DFT results

Crystal  Case  measured  Functional  Result
alpha-cristobalite SiO2  neutral O self-interstitial, 24-site supercell  -  GGA-PBEsol  maximum displacement of a host atom from its unrelaxed position 0.852 angstrom
(001)-oriented rock salt LiBr surface  13.8 Å thin film  bulk LiBr (Fm-3m): band gap 7.9 eV  r²SCAN  calculated band gap Eg 5.75 eV